First-principles data

DFT (PBEsol) run on rhombohedral CsTcCl6 (R-3m, #166), neutral Tc vacancy, 32-atom cell finished: density of states within about 0.4 eV of the Fermi level = 1.137 states/eV per atom
r2SCAN meta-GGA run on tetragonal Sr2Au3Al4Sb (P-4m2, #115), Zn on the Au site (4-fold site), 1 in 12 finished: density of states within about 0.4 eV of the Fermi level = 0.394 states/eV per atom
r2SCAN+D3(BJ)-ATM+SOC run on BaSr15 (P4/mmm) finished: density of states within about 0.4 eV of the Fermi level = 1.250 states/eV per atom
GAM run on hexagonal Mo4Co3 (P6/mmm, #191), vanadium on the Mo site (14-fold site), 25% V (remark: doubtful) finished: density of states within about 0.4 eV of the Fermi level = 1.129 states/eV per atom
optB88-vdW run on tetragonal La2Pd5P2 (P4/mmm, #123), neutral C interstitial, 36-atom cell finished: density of states within about 0.4 eV of the Fermi level = 0.347 states/eV per atom
HISS run on tetragonal MgLa2Zn3In4 (P-4m2, #115), neutral antisite Zn on the In sublattice (site 1 of 3), 30-atom cell finished: density of states within about 0.4 eV of the Fermi level = 0.283 states/eV per atom
r2SCAN meta-GGA run on tetragonal Sr3Ni4Sb4 (I-42m, #121), Ca on the Sr site, 1 in 9 finished: density of states within about 0.4 eV of the Fermi level = 0.616 states/eV per atom
r2SCAN meta-GGA run on cubic MnSb2 (Pa-3, #205) finished: density of states within about 0.4 eV of the Fermi level = 0.373 states/eV per atom, spin polarisation near the Fermi level = 12.28 %, shear modulus (Hill average) = 28.56 GPa, Young's modulus (Hill average) = 73.97 GPa, elastic constant C11 = 112.0 GPa, elastic constant C12 = 34.27 GPa
DFT (PBEsol) run on tetragonal TiCoAgAl (P4mm, #99), neutral antisite Al on the Ag sublattice, 32-atom cell finished: density of states within about 0.4 eV of the Fermi level = 0.841 states/eV per atom, spin polarisation near the Fermi level = 0.21 %, net spin moment of the cell = 0.133 μB, largest spin moment on one atom = 0.315 μB
r2SCAN meta-GGA run on monoclinic Co4B3 (C2/c, #15) finished: density of states within about 0.4 eV of the Fermi level = 0.638 states/eV per atom, spin polarisation near the Fermi level = -43.39 %, largest spin moment on one atom = 1.128 μB
HISS run on tetragonal Ba2MgAg2 (P4/mbm, #127) finished: density of states within about 0.4 eV of the Fermi level = 0.608 states/eV per atom
DFT (PBEsol) run on tetragonal HfPd2Si2 (I4/mmm, #139), neutral antisite Pd on the Hf sublattice, 25-atom cell finished: density of states within about 0.4 eV of the Fermi level = 0.485 states/eV per atom
DFT (PBEsol) run on tetragonal La2AsSe (I4_1/amd, #141), Sn on the As site, 1 in 8 finished: density of states within about 0.4 eV of the Fermi level = 0.401 states/eV per atom
OFR2 run on cubic AuInSb (F-43m, #216) finished: density of states within about 0.4 eV of the Fermi level = 0.531 states/eV per atom
r2SCAN meta-GGA run on ScAgGa (P63/mmc), Hf substituting for Sc, 1 in 12 finished: density of states within about 0.4 eV of the Fermi level = 0.563 states/eV per atom
r2SCAN meta-GGA run on hexagonal Zr6TiBi2 (P-62m, #189), Hf on the Zr site (14-fold site), 5.56% Hf finished: density of states within about 0.4 eV of the Fermi level = 0.745 states/eV per atom
DFT-LDA run on hexagonal PdAg3 (P6_3/mmc, #194), neutral Pd vacancy, 24-atom cell finished: density of states within about 0.4 eV of the Fermi level = 0.284 states/eV per atom
r2SCAN meta-GGA run on trigonal Ni4Ag3In3 (P-3m1, #164), Ga on the In site (11-fold site), 1 in 9 finished: density of states within about 0.4 eV of the Fermi level = 0.546 states/eV per atom
DFT (PBEsol) run on Zr3SnN (Cmcm), Ti substituting for Sn, 1 in 6 finished: density of states within about 0.4 eV of the Fermi level = 0.599 states/eV per atom
DFT (PBEsol) run on A15 V3Ir (Pm-3n), Pt substituting for Ir, 25% Pt finished: density of states within about 0.4 eV of the Fermi level = 0.904 states/eV per atom
OFR2 run on NiAs-type AlP, Ni on the Al site, 1 in 18 finished: density of states within about 0.4 eV of the Fermi level = 0.209 states/eV per atom
r2SCAN+rVV10+SOC run on monoclinic Y6ZnTe3S2 (C2/m, #12), neutral Te self-interstitial, 36-atom cell (remark: doubtful: a label or description may not fit the structure that was computed) finished: density of states within about 0.4 eV of the Fermi level = 0.427 states/eV per atom
DFT (PBEsol) run on rhombohedral BiInNi2O6 (R3, #146), Pb on the Bi site, 1 in 4 (remark: doubtful) finished: density of states within about 0.4 eV of the Fermi level = 0.425 states/eV per atom, spin polarisation near the Fermi level = -0.38 %, net spin moment of the cell = 0.126 μB, largest spin moment on one atom = 0.618 μB
DFT (PBEsol) run on tetragonal CoAl3 (P4_2/mnm, #136), neutral antisite Al on the Co sublattice, 32-atom cell finished: density of states within about 0.4 eV of the Fermi level = 0.369 states/eV per atom